Computed values

1. RuSeTeTi$_6$ (P$\bar{6}$): r²SCAN+SOC volume 16.9 Å³/atom
2. HfSSe$_3$Sn, two-dimensional structure: DFT-r2SCAN mean distance to the nearest neighbour 2.618 Å, height between the outermost atoms 3.135 Å, lattice constant a 3.748 Å, lattice constant b 6.629 Å, mean distance from the Hf site to its 6 nearest neighbours 2.648 Å
3. SnTe$_4$Y$_2$ (Cm): PET-OMat-S (machine-learned potential) shear modulus (Hill average) 15.79 GPa, Young's modulus (Hill average) 40.16 GPa, Poisson's ratio (Hill average) 0.272, longitudinal speed of sound in a polycrystal 3.056 km/s, transverse speed of sound in a polycrystal 1.711 km/s, elastic Debye temperature 172.6 K
4. Pb3ZnSSe3 (Amm2), at 1.5 GPa: DFT-HSE06 calculated band gap 0.75 eV
5. NiSe$_4$Y$_5$ (I4/m): DFT-PBEsol energy of formation -1.56 eV/atom
6. GaN$_6$Sc$_4$Y (P3m1), lattice fixed to that of YSc$_4$InN$_6$: MACE-MPA-0 (machine-learned potential) shear modulus (Hill average) 93.71 GPa, Young's modulus (Hill average) 232.8 GPa, elastic constant C11 316.8 GPa, elastic constant C12 86.88 GPa, elastic constant C13 52.61 GPa, elastic constant C33 334.6 GPa
7. B2 InPd, +2.4% (110) biaxial strain: DFT (LDA) density of states within about 0.2 eV of the Fermi level 0.357 states/eV per atom, mean Fermi velocity 9.896 10⁵ m/s, energy relative to the unstrained cell 11.04 meV/atom, mean in-plane stress, positive in tension 4.057 GPa
8. L12 Rh$_3$Ti, shear strain of +5.4% between the [110] and [001] directions: DFT-HSE06 density of states within about 0.2 eV of the Fermi level 0.551 states/eV per atom, mean Fermi velocity 6.132 10⁵ m/s, energy relative to the unstrained cell 23.89 meV/atom, shear stress 10.33 GPa
9. RuScW (Imma): MACE-MPA-0 (machine-learned potential) lowest optical phonon at the zone centre (negative if imaginary) 85.94 cm⁻¹
10. FeLa$_2$MgSe$_6$ (R$\bar{3}$): DFT-HSE06 calculated band gap 0.00 eV
11. Hg3SiS2F6 (P-3m1): HSE06+D3 volume 18.1 Å³/atom
12. BP$_4$Sc$_3$ (R3m): mTASK calculated band gap 1.89 eV